1. polar orthorhombic (Pca21) ZrO2 with La on 3.12% of the cation sites and H on 1.56% of the anion sites, stress-free, one quasi-random Zr31LaO63H cell, lowest unconstrained path found for polarization reversal in 32 formula units: HSE06 on r²SCAN+rVV10 geometries computed bandgap energy (at the transition state) 5.55 eV
2. antiparallel bilayer of H-WTe2 on PtS2 in AbC AcA stacking, sites lettered from the bottom, anions in capitals, strained to a common lattice: HSE06 on r²SCAN+rVV10 geometries (remark: not checked against measurements) computed bandgap energy 0.97 eV
3. h-BN-like ZnS with 4.17% Ca substitution on the cation sublattice, layers constrained to be planar, stress-free, one quasi-random Zn46Ca2S48 cell: HSE06 on r²SCAN+rVV10 geometries (remark: this method missed its lab check) computed bandgap energy (counting any defect levels) 2.65 eV
4. lanthanum-doped ZrO2, antipolar orthorhombic phase (Pbca), 12.5% of cation sites doped, 3.12% of oxygen sites vacant as compensation, clamped to the polar phase's (111) plane at +2% biaxial strain, in its own lowest orientation, one quasi-random Zr28La4O62 cell: HSE06 on r²SCAN+rVV10 geometries (remark: not checked against measurements) computed bandgap energy (counting any defect levels) 5.08 eV
5. an α-In2Se3-type monolayer of Al2Se2Te (Se-Al-Se-Al-Te from the bottom), the polar form is the one with its fourfold metal below, in the reversed form with its fourfold metal above, on the polar form's lattice: HSE06 on r²SCAN+rVV10 geometries (remark: not checked against measurements) computed bandgap energy 2.73 eV
6. polar orthorhombic (Pca21) ZrO2 with Se on 1.56% of the anion sites, stress-free, Zr32O63Se cell, uniform polarization reversal with oxygen crossing the cation planes, through Pbcm: HSE06 on r²SCAN+rVV10 geometries computed bandgap energy (at the transition state) 4.15 eV
7. rutile-type TiO2 incorporating 1 Zn on the Ti sublattice and 1 Zn in the interstices per 8 formula units, lowest arrangement found, stress-free, space group P1: HSE06 on r²SCAN+rVV10 geometries (remark: not checked against measurements; functionals give different forms of the rutile cell) computed bandgap energy 3.65 eV
8. bilayer of GaSe-type Ga2SSe (S-Ga-Ga-Se from the bottom) on HfS2 in AbC AbbA stacking, sites lettered from the bottom, anions in capitals, strained to a common lattice: rev-vdW-DF2 (remark: not checked against measurements) computed bandgap energy 0.94 eV
9. yttrium-doped HfO2, antipolar orthorhombic phase (Pbca), 6.25% of cation sites doped, 1.56% of oxygen sites vacant as compensation, clamped to the polar phase's (001) plane at -2% biaxial strain, in its own lowest orientation, one quasi-random Hf30Y2O63 cell: r²SCAN (remark: not checked against measurements) computed bandgap energy (counting any defect levels) 4.44 eV
10. polar orthorhombic (Pca21) HfO2 with N on 1.56% of the anion sites and F on 1.56% of the anion sites, stress-free, Hf32O62NF cell, uniform polarization reversal with oxygen crossing the cation planes, through Pbcm: HSE06 on r²SCAN+rVV10 geometries computed bandgap energy (at the transition state) 5.43 eV
11. Al,Gd-codoped polar orthorhombic (Pca2_1) Hf0.5Zr0.5O2 with Al on 6.25% and Gd on 6.25% of the cation sites and compensating vacancies on 3.12% of the O sites, stress-free, one quasi-random Hf14Zr14Al2Gd2O62 cell, uniform polarization reversal with oxygen crossing the cation planes, through Pbcm: HSE06 on r²SCAN+rVV10 geometries (remark: 4f levels left out) computed bandgap energy (at the transition state) 4.67 eV
12. (La, W) co-doped rutile TiO2 with 2 La and 1 W on Ti sites in 16 formula units, lowest arrangement found, stress-free, space group P1: r²SCAN+rVV10 (remark: not checked against measurements; the rutile cell is partly reconstructed; the rutile cell can't hold a distortion that may lower it) computed bandgap energy 2.60 eV
13. gadolinium-doped ZrO2, antipolar orthorhombic phase (Pbca), 12.5% of cation sites doped, 3.12% of oxygen sites vacant as compensation, clamped to the polar phase's (111) plane at +2% biaxial strain, in its own lowest orientation, one quasi-random Zr28Gd4O62 cell: GGA-PBEsol (remark: not checked against measurements; 4f levels left out) computed bandgap energy (counting any defect levels) 3.66 eV
14. an SnS-type monolayer of SnSiSeTe (Si and Se above, Sn and Te below), relaxed from a polar start: HSE06 on r²SCAN+rVV10 geometries (remark: not checked against measurements; another form is lower than the polar one) computed bandgap energy 1.24 eV
15. tetragonal (P42/nmc) Hf0.5Zr0.5O2 with La on 6.25% of the cation sites, compensating vacancies on 1.56% of the O sites and uncompensated vacancies on 3.12% of the O sites, stress-free, one quasi-random Hf15Zr15La2O61 cell: HSE06 on r²SCAN+rVV10 geometries (remark: not checked against measurements; the tetragonal cell is distorted, and is tetragonal only on average) computed bandgap energy (counting any defect levels) 2.06 eV
16. polar orthorhombic (Pca21) Hf0.5Zr0.5O2 with Se on 3.12% of the anion sites, stress-free, one quasi-random Hf16Zr16O62Se2 cell: r²SCAN (remark: not checked against measurements) computed bandgap energy (counting any defect levels) 2.55 eV
17. yttrium and phosphorus co-doped tetragonal-phase HfO2 (P42/nmc), at 6.25% and 6.25% of cation sites, respectively, stress-free, one quasi-random Hf28Y2P2O64 cell: HSE06 (remark: not checked against measurements; the tetragonal cell is distorted, and is tetragonal only on average) computed bandgap energy (counting any defect levels) 6.17 eV
18. polar orthorhombic (Pca21) HfO2 with Na on 6.25% of the cation sites and compensating vacancies on 4.69% of the O sites, stress-free, one quasi-random Hf30Na2O61 cell: r²SCAN (remark: not checked against measurements) computed bandgap energy (counting any defect levels) 4.45 eV
19. lanthanum-doped tetragonal HfO2 (space group P42/nmc) with La on 12.5% of its cation sites and compensating vacancies on 3.12% of its O sites, clamped to the polar phase's (001) plane at +2% biaxial strain, in its own lowest orientation, one quasi-random Hf28La4O62 cell: LDA (remark: not checked against measurements; the tetragonal cell is distorted, and is tetragonal only on average) computed bandgap energy (counting any defect levels) 3.93 eV
20. cation-deficient wurtzite ZnO with 4.17% of cation sites vacant to compensate Ti on 4.17% of cation sites, stress-free, one quasi-random Zn44Ti2O48 cell, uniform polarization reversal through the layered hexagonal structure: HSE06 on r²SCAN+rVV10 geometries computed bandgap energy (at the transition state) 2.86 eV
21. a bilayer of PtSSe (Se-Pt-S from the bottom) on HfS2 in AbC AcB stacking, sites lettered from the bottom, anions in capitals, strained to a common lattice: optB86b-vdW (remark: not checked against measurements) computed bandgap energy 0.49 eV
22. ML SnS2/ML Ga2Se3 vdW heterostructure (Ga2Se3 in the polar α-In2Se3 phase), 1×1 on 1×1 cells, the polar layer strained to fit, the polar layer's dipole towards SnS2, which lies on its fourfold side: optB86b-vdW (remark: not checked against measurements; rough, as the gap is nearly or fully closed; a negative gap means that bands overlap) computed bandgap energy -0.03 eV
23. wurtzite AlN with Ca on 16.7% of the cation sites and Si on 16.7% of the cation sites, (0001) film at +1% biaxial strain, one quasi-random Al32Ca8Si8N48 cell, lowest unconstrained path found for polarization reversal in 48 formula units: HSE06 on r²SCAN+rVV10 geometries computed bandgap energy (at the transition state) 3.69 eV
24. (Sr, Ge) co-doped layered hexagonal AlN with 4.17% Sr and 4.17% Ge on the cation sites, layers held flat, stress-free, one quasi-random Al44Sr2Ge2N48 cell: r²SCAN+rVV10 (remark: the same calculation in HSE06 missed its lab check) computed bandgap energy (counting any defect levels) 2.90 eV